TlSr2YCl8 [#10] / r2SCAN+rVV10 / calculated least direct gap with spin-orbit coupling 4.30 eV
Ba6Te5S [C2/m] / r2SCAN+rVV10 / calculated least direct gap with spin-orbit coupling 2.03 eV
Sn4GeTe5 [#166] / r2SCAN+rVV10 / calculated least direct gap with spin-orbit coupling 0.09 eV
Na2InSbCl6 [#146] / r2SCAN+rVV10 / calculated least direct gap with spin-orbit coupling 2.73 eV
K3LaAc2Te6 [C2/m] / r2SCAN+rVV10 / calculated least direct gap with spin-orbit coupling 1.96 eV
Cs2PbGeCl6 [#225] / r2SCAN+rVV10 / calculated least direct gap with spin-orbit coupling 0.78 eV
Cs3AcV2O8 [P-3m1] / r2SCAN meta-GGA / calculated least direct gap with spin-orbit coupling 3.91 eV
Ca2SnI6 [#162] / r2SCAN+rVV10 / calculated least direct gap with spin-orbit coupling 2.87 eV
Au2Se [#224] / r2SCAN+rVV10 / calculated least direct gap with spin-orbit coupling 1.88 eV
Ge3Te2Se [#12] / r2SCAN+rVV10 / calculated least direct gap with spin-orbit coupling 0.06 eV
Sr2PdTeO6 [#12] / r2SCAN meta-GGA / calculated least direct gap with spin-orbit coupling 1.74 eV
ZnTa2O6 [Imm2] / r2SCAN meta-GGA / calculated least direct gap with spin-orbit coupling 3.40 eV; vs experiment: ZnTa2O6 (Pbcn): band gap 4.36 eV